Calculated properties

At the DFT (PBE) level, PbGeBr4 (C2/m) (on the lattice of PbGeCl4) shows a mean nearest-neighbour distance of 2.888 Å and a first-shell ⟨d⟩ at the Br site of 3.133 Å.

At the DFT (PBE) level, orthorhombic palladium monogermanide (+1.2% shear deformation between [100] and [001]) shows a mean nearest-neighbour distance of 2.522 Å, a minimum distance from Pd to its nearest neighbors of 2.511 Å and a longest Pd bond length in the first coordination shell of 3.044 Å.

At the DFT (PBEsol) level, Ti2NbN3 (P-3m1) (+2.4% equibiaxial strain in (0001), other strain components zero) shows a mean nearest-neighbour distance of 2.152 Å, a minimum distance from N to its nearest neighbors of 2.137 Å and a longest N bond length in the first coordination shell of 2.210 Å.

According to PBE+D3(BJ), Pt2ZrS5Se (P3m1) (on the lattice of Hf2ZrS5Se) has a mean nearest-neighbour distance of 2.472 Å and a Pt-site bond length averaged over the 6 nearest neighbours of 2.435 Å.